Calculated properties

Task: estimate the r2SCAN+rVV10 result for a single Ru adatom on Cu(1 ML, pseudomorphic)/Pt(111) (remark: functionals disagree on its spin; the added element's arrangement is assumed).
Answer: energy of the hcp hollow relative to the fcc hollow -0.104 eV

Task: estimate the r2SCAN+rVV10 result for a single Pt adatom on Ir(111) under 3% of biaxial tension.
Answer: energy of the hcp hollow relative to the fcc hollow -0.104 eV